Within N12, CaPdAlSi2 (I-4m2) is found to have a theoretical bandgap energy of 0.00 eV.
Within r²SCAN+SOC, the LaPd8In2 (010) surface (P-1) (18.5 Å film) is found to have a near-Fermi-level density of states (DOS, window half-width ≈ 0.2 eV) of 0.390 states/eV per atom.
Within r²SCAN, Ta5Rh (Cmmm) is found to have a lattice parameter along the a axis of 3.274 angstrom, a b lattice parameter of 13.63 angstrom, a lattice parameter c of 4.615 angstrom, a density ρ of 16.25 g cm⁻³, a mean nearest-neighbor separation of 2.780 angstrom and a separation of the closest pair of atoms of 2.760 angstrom.
Within SevenNet-0+D3(BJ) (machine-learned potential), a neutral missing Br atom (v_Br) in Rb2NaRhBr6 (P-3m1) (30-atom cell, from the pure elements) is found to have a defect formation enthalpy ΔHf of 1.40 eV.
Within r²SCAN, Pt2SnSb3 (Pm) is found to have a lattice parameter along the a axis of 5.367 angstrom, a b lattice parameter of 4.005 angstrom and a lattice parameter c of 6.606 angstrom.
Within HSE, a neutral Te vacancy (site 1 of 3) in Zn8SSeTe6 (Pmm2) (32-atom cell, from the pure elements) (remark: doubtful: it includes the strain energy of another functional's geometry) is found to have a defect formation enthalpy ΔHf of 3.28 eV.
Neutral interstitial Li (Li_i) in K3ZnF6 (I4/m) (30-atom cell, from the pure elements) was studied in r²SCAN, where its defect formation enthalpy ΔHf equals -5.13 eV.
Within HSE, the Cu8Al3 (100) surface (C2/m) (8.0 Å film) (remark: doubtful: it includes the strain energy of another functional's geometry) is found to have a surface energy γ of 1.68 J/m2.
A neutral native H interstitial (H_i) in ScAgH4Cr2O10 (P-1) (36-atom cell) was studied in N12-SX, where its theoretical energy separation between the highest filled and lowest empty states equals 2.087 eV and its net magnetic moment of the simulation cell (spin only) equals 1 μB.
Within r²SCAN+SOC, the MnRhTe (110) surface (F-43m) (6.4 Å film) is found to have a near-Fermi-level density of states (DOS, window half-width ≈ 0.2 eV) of 0.409 states/eV per atom, a max. atomic spin moment ms of 4.086 μB and a largest magnitude of the atomic orbital moment μL of 0.036 μB.
Within optB88-vdW, the ScZrRuIr (110) surface (F-43m) (9.1 Å film) (remark: doubtful) is found to have a near-Fermi-level density of states (DOS, window half-width ≈ 0.2 eV) of 0.704 states/eV per atom.
The (11-20) surface of Pb2STe (R3m) (6.4 Å film) was studied in HISS (remark: doubtful: it includes the strain energy of another functional's geometry), where its surface energy γ equals 0.27 J/m2.
Within r²SCAN, a neutral Al-on-Nb antisite in TiNb2Mo4Al (R-3m) (32-atom cell) is found to have a near-Fermi-level density of states (DOS, window half-width ≈ 0.4 eV) of 0.903 states/eV per atom.
Rb3AuBr2 (I4/mmm) was studied in HSE, where its theoretical widest DOS gap near the Fermi level EF equals 3.485 eV and its theoretical energy separation between the highest filled and lowest empty states equals 3.485 eV.
A neutral missing Ca atom (v_Ca) in portlandite CaH2O2 (45-atom cell, from the pure elements) was studied in LDA (remark: doubtful: it includes the strain energy of another functional's geometry), where its defect formation enthalpy ΔHf equals 10.73 eV.
Hf incorporated on the Ti sublattice (Hf_Ti) in TiPd2 (I4/mmm) (1 in 9) was studied in r²SCAN, where its lattice parameter along the a axis equals 3.270 angstrom, its lattice parameter c equals 8.674 angstrom, its average distance from the impurity site to the 14 nearest atoms equals 2.916 angstrom and its relative change in volume per atom equals 1.159 %.